Calculated properties

r²SCAN on r²SCAN+rVV10 geometries run on bare Mo(110) slab, surface Mo atom (bonded to 10 Mo, and to 2 F of the adsorbate; level with the adsorbate-free surface's top heavy atom; one of 2 alike) beside the adsorbed product of the step WF4* → WF3* + F* (earlier: WF6 dissociates at its bond to F, then the fragment gives F to the face), surface coverage 0.89 nm⁻² (remark: the product may have lower forms) finished: ground-state partial charge on Mo from Bader analysis = 0.38 e, Q_Bader of Mo (final state, incl. core-hole charge) = -0.03 e